Simulation summary

formula & symmetry & functional & result \\
\hline
tetragonal PdNiCaSi$_2$ & I-4m2 & r²SCAN & bare intraband plasma frequency ħω_p 5.24 eV; lowest bulk plasmon energy 16.10 eV; −Re(ε)/Im(ε) at a wavelength of 633 nm 0.54; solar absorptance of an opaque sample 37 %; fraction of daylight transmitted by a 10-nm-thick film 43 %; hyperbolic bandwidth 0.00 eV \\
orthorhombic GaAu$_{14}$Ag & Amm2 & r²SCAN & formation energy per atom -0.02 eV per atom \\
cubic RuV$_6$Ge & Pm-3 & r²SCAN & density of electronic states at ε$_F$ 0.79 per eV per atom \\
LuPdIn & P-62m & r²SCAN & density of electronic states at ε$_F$ 0.70 per eV per atom \\
orthorhombic AgCu$_2$Y$_2$ & Cmmm & r²SCAN & mean Bader basin volume V$_{Bader}$ of Y 16.5 Å³; mean Bader basin volume V$_{Bader}$ of Cu 19.6 Å³; mean Bader basin volume V$_{Bader}$ of Ag 29.5 Å³ \\
Na2In3GaBr6 & C2/m & r2SCAN+rVV10 & energy above the convex hull 82 meV atom⁻¹; atomization energy per atom 2.84 eV per atom; theoretical density 4.21 g/cm3 \\
monoclinic TiZr$_4$Pb$_5$O$_{15}$ & Cm & r²SCAN & elastic tensor component C$_{11}$ 170 GPa; elastic tensor component C$_{12}$ 71.1 GPa; elastic tensor component C$_{13}$ 100 GPa; elastic tensor component C$_{22}$ 232 GPa; elastic tensor component C$_{23}$ 98.8 GPa; elastic tensor component C$_{33}$ 202 GPa \\
monoclinic ScCuCaS$_3$ & P2$_1$/m & r²SCAN & Cu 3d PDOS per atom integrated over occupied states 9.7; occupied Cu 3d band centre relative to the VBM -2.41 eV; Sc 3d PDOS per atom integrated over occupied states 1.7; S 3p PDOS per atom integrated over occupied states 5.0; occupied S 3p band centre relative to the VBM -3.47 eV \\
tetragonal AuZr$_2$Hf & P4mm & r²SCAN & ratio of absorption cross-section to particle volume for a small sphere suspended in water at wavelengths of 400 to 700 nm 15 μm²/μm³; ratio of absorption cross-section to particle volume for a small sphere suspended in water at wavelengths of 700 to 1350 nm 4.0 μm²/μm³ \\
Ag2CdF4 & Cmmm & r2SCAN shifted to the HSE06 gap & refractive index n (λ → ∞) 1.63; clamped-ion dielectric permittivity ε(∞) 2.67; index of refraction n for 589 nm light 1.66; double refraction at long wavelengths 0.028; birefringence value (Δn) at λ = 589 nm 0.034; threshold energy for direct absorption of 1 per micrometer 3.66 eV \\
monoclinic MoLaN$_3$ & C2/c & r²SCAN & first-neighbor distance r(Mo–N) 1.77 Å; first-neighbor distance r(La–N) 2.43 Å \\
orthorhombic AlRu$_2$Sc & Imm2 & r²SCAN & volume per atom 15.0 Å^3/atom \\
Rb2HgZn2Se4 & C2/m & r2SCAN+rVV10 & unsigned quadrupole coupling constant (QCC) of Zn 7.73 MHz; highest nuclear quadrupole resonance frequency of zinc 2.07 MHz \\
monoclinic PuTl$_2$KBr$_6$ & P2$_1$/c & r2SCAN+U & μ_Pu 4.81 Bohr magnetons \\
monoclinic ULa$_2$Rb$_3$Te$_6$ & C2/m & r2SCAN+rVV10 & average electron effective mass 0.54 m0 \\
Na2PbUTe4 & P2/m & r2SCAN+rVV10 & first-neighbor distance r(U–Te) 3.03 Å; first-neighbor distance r(Na–Te) 3.17 Å; first-neighbor distance r(Pb–Te) 3.21 Å \\
monoclinic SnAg$_2$BaSe$_2$S$_2$ & C2 & r2SCAN+rVV10 & electron effective mass for density of states calculations 0.30 m0; N$_C$ (300 K) 4.1e+18 cm^-3; E$_{CB2}$ − E$_{CB1}$ 1.49 eV; effective hole mass 0.43 m0; m*$_{DOS}$,h 0.44 m0; 300 K effective density of valence-band states N$_V$ 7.4e+18 cm^-3 \\
orthorhombic Ni$_5$BaSi$_3$ & Cmcm & r²SCAN & real permittivity ε′ at 633 nm -5.1; ε″(633 nm) 18 \\
HfNbCoSi2 & C2/m & r²SCAN & mean Bader basin volume V$_{Bader}$ of Hf 13.0 Å³; mean Bader basin volume V$_{Bader}$ of Nb 15.7 Å³; mean Bader basin volume V$_{Bader}$ of Co 13.3 Å³; mean Bader basin volume V$_{Bader}$ of Si 16.0 Å³ \\
monoclinic In$_4$ZnLa & P2$_1$/m & r²SCAN & spectral reflectance R(λ) at 450 nm 67 %; spectral reflectance R(λ) at 550 nm 66 %; spectral reflectance R(λ) at 633 nm 66 %; spectral reflectance R(λ) at 650 nm 67 % \\
cubic Pa$_3$Sb$_4$ & I-43d & r2SCAN+rVV10 & Pa 6d PDOS per atom integrated over occupied states 3.0; Pa 5f PDOS per atom integrated over occupied states 1.7; normalized first moment of the occupied Pa 5f projected density of states about E$_F$ -0.90 eV; Sb 5s PDOS per atom integrated over occupied states 1.4; normalized first moment of the occupied Sb 5s projected density of states about E$_F$ -9.50 eV; Sb 5p PDOS per atom integrated over occupied states 3.2 \\
monoclinic K$_6$Br$_3$Cl$_2$F & C2/m & r2SCAN+rVV10 & a-axis hole effective mass 2.7 m0; b-axis hole mass m$_h$,b 2.8 m0; m$_h$* (⊥ ab plane) 31 m0 \\
monoclinic Na$_3$VCO$_7$P & P2$_1$/m & HSE06 & theoretical minimum direct band gap 3.22 eV \\
triclinic Ac$_3$NCl$_6$ & P-1 & r2SCAN+rVV10 & theoretical E$_g$^dir (with SOC) 4.02 eV \\
CsTeSe3 & P21/c & r2SCAN+rVV10 & electron effective mass for density of states calculations 0.98 m0; N$_C$ (300 K) 2.4e+19 cm^-3; E$_{CB2}$ − E$_{CB1}$ 0.19 eV; effective hole mass 0.45 m0; m*$_{DOS}$,h 0.61 m0; 300 K effective density of valence-band states N$_V$ 1.2e+19 cm^-3 \\
La3MgPd12 & P4/mmm & r²SCAN & real permittivity ε′ at 633 nm 12; ε″(633 nm) 17 \\
MgIn2O4 & Cm & r²SCAN & volume per atom 12.6 Å^3/atom \\
rhombohedral Y$_2$SiTe & R3m & HSE06 & theoretical VBM–CBM gap 0.00 eV \\
monoclinic NbTmO$_4$ & C2/c & r²SCAN & energy separation ΔE to the next valence band 0.11 eV \\
tetragonal XeF$_7$I & I4/m & r2SCAN+rVV10 & elastic tensor component C$_{16}$ 0.7 GPa \\
orthorhombic Cd(BrO$_3$)$_2$·2H$_2$O & P2$_1$2$_1$2$_1$ & r2SCAN+rVV10 & electric field gradient V$_{zz}$ at Cd -3.97 ×10²¹ V/m²; Cd quadrupolar asymmetry parameter η$_Q$ 0.77 \\
Sr4PdPt & P4/mmm & r²SCAN & absorptive part of the interband relative permittivity at 0.5 eV 39; absorptive part of the interband relative permittivity at 0.75 eV 30; absorptive part of the interband relative permittivity at 1 eV 27; absorptive part of the interband relative permittivity at 1.25 eV 28; absorptive part of the interband relative permittivity at 1.5 eV 26; absorptive part of the interband relative permittivity at 2 eV 12 \\